r2SCAN+U run on orthorhombic TlCoGaO4 in Imma, No. 74 finished: electron band mass = 0.21 m0
r2SCAN run on monoclinic IrPt3Si4 in Pm, No. 6 finished: bulk modulus B_0 = 206 GPa
r2SCAN run on triclinic SrRh2(P2O7)2 in P-1, No. 2 finished: shear modulus = 48.1 GPa, modulus of elasticity = 122 GPa, transverse contraction ratio = 0.27, mass per unit volume = 4.23 g cm⁻³, bulk modulus under hydrostatic loading = 83.3 GPa, elastic anisotropy index Aᵁ = 1.7
r2SCAN run on tetragonal Ba4YCuW2O12 in P4/mmm, No. 123 finished: electric field gradient V_zz at Cu = 1.56 ×10²¹ V/m², Cu-site field-gradient asymmetry parameter = 0.00, absolute value of eQV_zz/h at the copper nucleus = 8.31 MHz, highest ν_NQR(Cu) = 4.16 MHz
r2SCAN+U run on rhombohedral MnIn2PaO6 in R3, No. 146 finished: DOS(E_F) (with SOC) = 0.37 per eV per atom
r2SCAN run on orthorhombic Zr3PdS in Cmcm, No. 63 finished: shear modulus = 50.5 GPa, modulus of elasticity = 135 GPa, transverse contraction ratio = 0.33, mass per unit volume = 6.93 g cm⁻³, bulk modulus under hydrostatic loading = 135 GPa, elastic anisotropy index Aᵁ = 0.35
r2SCAN+U run on BaMnTeO6 in P312 finished: electron band mass = 13.00 m0
r2SCAN run on tetragonal Sc2ZrAl in I4/mmm, No. 139 finished: electric field gradient V_zz at Sc = -1.76 ×10²¹ V/m², Sc-site field-gradient asymmetry parameter = 0.00, absolute value of eQV_zz/h at the scandium nucleus = 9.39 MHz, highest ν_NQR(Sc) = 2.01 MHz, electric field gradient V_zz at Zr = -0.46 ×10²¹ V/m², Zr-site field-gradient asymmetry parameter = 0.00